Calculations on Zn replacing Li (Zn_{Li}) in lithium rubidium molybdate (RbLiMoO4) in Cc, monoclinic (site fraction 1/4) with r2SCAN meta-GGA yield a lattice constant a of 9.833 Å, a lattice constant b of 5.662 Å, a lattice constant c of 10.04 Å, a mean distance from the doped site to its 4 nearest neighbours of 1.933 Å and a change in volume per atom of 0.892 %. Calculations on Al replacing Mg (Al_{Mg}) in BaMgS4Si in P2_1/m, monoclinic (site fraction 1/4) with HSE06 hybrid DFT yield a lattice constant a of 6.113 Å, a lattice constant b of 6.788 Å, a lattice constant c of 8.415 Å, a mean distance from the doped site to its 5 nearest neighbours of 2.630 Å and a change in volume per atom of 0.211 %. With r2SCAN meta-GGA, we obtain for ordered In0.6Ga0.4N in R3m, rhombohedral a lattice constant a of 3.391 Å and a lattice constant c of 41.84 Å. Calculations on P replacing N (P_{N}) (next to 1 Nb and 5 Ti) in C3N4Nb3Ti4 in I4mm, tetragonal (12.5% P substitution) with r2SCAN meta-GGA yield a lattice constant a of 3.125 Å, a lattice constant c of 30.80 Å, a mean distance from the doped site to its 6 nearest neighbours of 2.264 Å and a change in volume per atom of 3.856 %. With r2SCAN meta-GGA, we obtain for Mg replacing Ti (Mg_{Ti}) in ordered Zr0.5Ti0.5Fe in P4/mmm, tetragonal (site fraction 1/8) a lattice constant a of 3.057 Å, a lattice constant c of 6.100 Å, a mean distance from the doped site to its 8 nearest neighbours of 2.661 Å and a change in volume per atom of 0.305 %. Calculations on As3TeY4 in P6_3/mmc, hexagonal with r2SCAN meta-GGA yield a lattice constant a of 4.164 Å and a lattice constant c of 27.54 Å. With r2SCAN meta-GGA, we obtain for Cd substituting for Nb in AlB2-type NbB2 in P6/mmm (1 in 8) a lattice constant a of 3.094 Å, a lattice constant c of 3.416 Å, a mean distance from the doped site to its 12 nearest neighbours of 2.509 Å and a change in volume per atom of 2.332 %. Calculations on Al substituting for Zn in LaPt2ZnSi in P4/nmm (25% Al) with r2SCAN meta-GGA yield a lattice constant a of 4.258 Å, a lattice constant c of 10.38 Å, a mean distance from the doped site to its 4 nearest neighbours of 2.573 Å and a change in volume per atom of 0.035 %.